## Zr2Au6In (C2/m, No. 12)
r²SCAN results
Fermi-level density of states: 0.29 per eV per atom

## Mn3Pt4Ga (I4/mmm, No. 139)
r²SCAN results
Fermi-level density of states: 0.19 per eV per atom

## La2Sc2Ge2C (I4/mmm, No. 139)
r²SCAN results
Fermi-level density of states: 0.087 per eV per atom

## ZrRu2P2 (I4/mmm, No. 139)
r²SCAN results
Fermi-level density of states: 0.34 per eV per atom

## Mn2Pt9Al (P4/mmm, No. 123)
r²SCAN results
Fermi-level density of states: 0.75 per eV per atom

## GdCr2Si2 (I4/mmm, No. 139)
r²SCAN results
Fermi-level density of states: 0.45 per eV per atom

## Rh2CrSn (P4/mmm, No. 123)
r²SCAN results
Fermi-level density of states: 0.57 per eV per atom

## CaSc3Ga4 (P4/mmm, No. 123)
r²SCAN results
Fermi-level density of states: 0.43 per eV per atom

## Ni5As (C2/m, No. 12)
r²SCAN results
Fermi-level density of states: 1.05 per eV per atom

## Ba2MgAu4Sb3 (P-4m2, No. 115)
r2SCAN+rVV10 results
Fermi-level density of states: 0.33 per eV per atom

## VRh6Ga5 (Cmmm, No. 65)
r²SCAN results
Fermi-level density of states: 0.32 per eV per atom

## NbRuRhZn (F-43m, No. 216)
r²SCAN results
Fermi-level density of states: 0.099 per eV per atom

## Y4COS2 (P2/m)
r²SCAN results
Fermi-level density of states: 0.31 per eV per atom

## YCo2Ge2 (I4/mmm, No. 139)
r²SCAN results
Fermi-level density of states: 0.48 per eV per atom

## Yb2CuOsO6 (C2/m, No. 12)
r2SCAN+U results
Fermi-level density of states: 1.17 per eV per atom

## Ba3Rh2Hg2 (C2/m)
r²SCAN results
Fermi-level density of states: 0.76 per eV per atom